DFT results

Ba2SrIn2As4 (space group C2/m) was studied in r²SCAN, where its computed direct band gap equals 0.558 eV.
Within r²SCAN+rVV10, C4Cl3CoO4Ge (space group R3) is found to have a computed direct band gap of 3.334 eV.
La8As4Sb3P (space group I4/mmm) (uniaxial [001] strain of +4.5%, laterally clamped) was studied in PBE0, where its computed direct band gap equals 0.352 eV.
Within rev-vdW-DF2, Mo3SSe5 (space group Cm) (-1.5% biaxial strain in the (001) plane) is found to have a computed direct band gap of 1.318 eV.
Ba2HfSTe2Se (space group Immm) (biaxial ε∥ = +1.6%, (010) plane) was studied in M11, where its computed direct band gap equals 5.440 eV.
Within r²SCAN, Si2H2Cl4 (space group P21/c) (at 2 GPa) is found to have a computed direct band gap of 5.006 eV.
Within rVV10, Kr (space group Im-3m) is found to have a computed direct band gap of 6.743 eV. In the lab, Kr (solid, Fm-3m) shows a band gap of 11.6 eV (single crystal).
Within HSE06, CsKGe2As2 (space group P3m1) is found to have a computed direct band gap of 0.651 eV and an optical transition energy (median) of 3.684 eV.